{"formula": "Mg₄La₅Y₃", "sg": "I4/mmm", "xc": "DFT (LDA)", "remark": "doubtful: it includes the strain energy of another functional's geometry", "mixing energy relative to MgLa₂ and MgY₂ in the P4/mmm structure [meV per atom]": -4.150}